Calculated properties

Calculations on an O substitutional (O_Si) in diamond cubic elemental silicon (Fd-3m) (charge +1, C2v symmetry, local vibrational mode: the 2nd highest of 2) with PBEsol at r²SCAN's lattice yield an ω_harm (64-site cell, 1 k-point) of 535 cm-1.